Computed values

As4GeIn2Zn [I-42m], temperature: 300, grain: 20, mass of: Zn, mass: 112.4 by Boltzmann equation in r2SCAN+rVV10, with Zn's mass set to 112.4 → average lattice thermal conductivity at 300 K for a grain size of 20 nm (BTE, r2SCAN, atomic mass of one element modified) 2.19 W m⁻¹ K⁻¹
ordered ZnTe0.5Se0.5 [R3m], temperature: 300, grain: 20, mass of: Zn, mass: 24.3 by Boltzmann equation in r2SCAN+rVV10, with Zn's mass set to 24.3 → average lattice thermal conductivity at 300 K for a grain size of 20 nm (BTE, r2SCAN, atomic mass of one element modified) 3.92 W m⁻¹ K⁻¹
MgBe2As2 [P-3m1], temperature: 300, grain: 20, mass of: Be, mass: 24.3 by Boltzmann equation in r2SCAN, with Be's mass set to 24.3 → average lattice thermal conductivity at 300 K for a grain size of 20 nm (BTE, r2SCAN, atomic mass of one element modified) 4.23 W m⁻¹ K⁻¹
hexagonal lanthanum oxysulfide, temperature: 300, grain: 20, mass of: S, mass: 8.0 by Boltzmann equation in r2SCAN, with S's mass set to 8 → average lattice thermal conductivity at 300 K for a grain size of 20 nm (BTE, r2SCAN, atomic mass of one element modified) 3.30 W m⁻¹ K⁻¹